formula	symmetry	functional	net magnetic moment [μB per atom]
Tl₂PbSe₂O₈	#166	r2SCAN+rVV10	0.00
Pd₂NiF₆	#162	r2SCAN+U	0.22
TiBaN₂	#129	hybrid DFT (HSE06)	0.00
Ti2VAu	Fm-3m	DFT (r2SCAN)	0.33
Cu2TiF7	P21	r2SCAN+U	0.10
CsPd2Br5	C2/c	r2SCAN+rVV10	0.00
MgB₂F₈	#12	r2SCAN+rVV10	0.00
OsCr₂V₃Si₂	#115	DFT (r2SCAN)	0.61
Be₄Ni₅B	#12	DFT (r2SCAN)	0.00
In₃MnP₃Se	#160	DFT (r2SCAN)	0.00
BeHF	#145	r2SCAN+rVV10	0.00
MnScO₅As	#15	r2SCAN+U	0.00
Al₅Fe₇Y	#44	DFT (PBE)	0.96
PtNiNa₄P₄	#12	DFT (r2SCAN)	0.00
Sn₂U₇B₁₀	#164	DFT (PBE)	0.09
LiSbSe₂	#58	r2SCAN+rVV10	0.00